Computed values

compound & space group & system & theory & remark & result \\
\hline
RhCsS$_{2}$ & R-3m, rhombohedral & - & TASK & - & hole mass (harmonic mean over directions) 1.050 m_e \\
Al$_{4}$Pt$_{2}$Ru & R-3m, rhombohedral & - & v2-sregTM & - & calculated band gap 0.00 eV \\
GaTl$_{2}$La$_{3}$ & P-3m1, trigonal & - & HSE06 & - & elastic constant C33 102.8 GPa; elastic constant C44 20.53 GPa; Poisson's ratio (Hill average) 0.311; longitudinal speed of sound in a polycrystal 3.167 km/s; transverse speed of sound in a polycrystal 1.659 km/s; elastic Debye temperature 177.8 K \\
InGa6As5Sb2 & Imm2 & -2% biaxial strain in the (001) plane & PET-OMAD-S (machine-learned potential) & - & lowest optical phonon at the zone centre (negative if imaginary) 33.32 cm⁻¹ \\
LaMgNO & Pmc2$_{1}$, orthorhombic & - & r2SCAN+D3(BJ)-ATM & - & lowest optical phonon at the zone centre (negative if imaginary) 88.80 cm⁻¹; mean electronic relative permittivity 5.163; long-wavelength refractive index (mean over directions) 2.272 \\
Zn$_{5}$MgS$_{4}$Te$_{2}$ & Cm, monoclinic & - & OFR2 & doubtful: it includes the strain energy of another functional's geometry & formation energy -0.81 eV per atom \\
SnSi3 & Cmcm & -0.75% biaxial strain in the (100) plane & AM05 & doubtful & energy relative to the unstrained cell 0.931 meV/atom \\
CuPbSeTe & Pmn21 & - & PBEsol+SOC & - & density of states within about 0.2 eV of the Fermi level 0.525 states/eV per atom \\
ZnAuTi$_{2}$ & I4/mmm, tetragonal & on the lattice of Ti2PdZn & HSE06 & - & density of states within about 0.2 eV of the Fermi level 0.822 states/eV per atom; mean Fermi velocity 4.627 10⁵ m/s \\
RhCaGeSi$_{2}$ & I4mm, tetragonal & - & PET-OMat-S (machine-learned potential) & - & formation energy -0.58 eV per atom \\
ThNa$_{2}$As$_{2}$ & P-3m1, trigonal & -1.2% biaxial strain in the (11-20) plane & HSE06 & - & calculated smallest direct gap 2.106 eV; energy relative to the unstrained cell 2.222 meV/atom; mean in-plane stress, positive in tension -1.147 GPa \\
HgAg$_{2}$GeS$_{3}$Te & Cm, monoclinic & +1.5% biaxial strain in the (001) plane & evGW0@r2SCAN & doubtful & calculated smallest direct gap 0.697 eV \\
Au$_{4}$Sc$_{2}$HgAgSi$_{4}$ & Imm2, orthorhombic & - & HSE06 & - & volume 18.0 Å³ per atom \\
D019 Co$_{3}$W & - & -2% uniaxial strain along [0001] & PET-OMat-S (machine-learned potential) & - & lowest optical phonon at the zone centre (negative if imaginary) 108.5 cm⁻¹ \\
CsNO$_{3}$ (cesium nitrate) & R3m, rhombohedral & - & SevenNet-0 (machine-learned potential) & without LO-TO splitting & highest zone-center phonon 1334 cm⁻¹ \\
Al$_{2}$Ga$_{3}$Lu & P-3m1, trigonal & - & PBEsol & without LO-TO splitting & highest zone-center phonon 274 cm⁻¹ \\
tetragonal CHN & I4mm & at 4.5 GPa & rVV10 & without LO-TO splitting & highest zone-center phonon 3093 cm⁻¹ \\
AlW$_{8}$B$_{3}$ & P422, tetragonal & - & HSE06 & - & transverse speed of sound in a polycrystal 3.066 km/s; elastic Debye temperature 434.6 K \\
Al$_{2}$Rh$_{3}$Y & P6/mmm, hexagonal & on the lattice of YCu3Al2 & optB88-vdW & - & density of states within about 0.2 eV of the Fermi level 0.622 states/eV per atom \\
InZnSrGe$_{2}$ & Imm2, orthorhombic & - & PBEsol & - & bulk modulus 56 GPa \\
Ag$_{2}$LaSrSi$_{2}$ & P-3m1, trigonal & - & HSE06 & without LO-TO splitting & highest zone-center phonon 264 cm⁻¹ \\
ordered Ge$_{0.25}$Si$_{0.75}$O$_{2}$ & P-4, tetragonal & - & SevenNet-l3i5+D3(BJ) (machine-learned potential) & - & volume 14.9 Å³ per atom \\
La$_{4}$SiSeS$_{2}$ & P2/m, monoclinic & - & PET-OMat-S (machine-learned potential) & - & bulk modulus 67 GPa \\
GaAgY$_{4}$ & P4/mmm, tetragonal & - & HSE06 & doubtful: it includes the strain energy of another functional's geometry & formation energy -0.32 eV per atom \\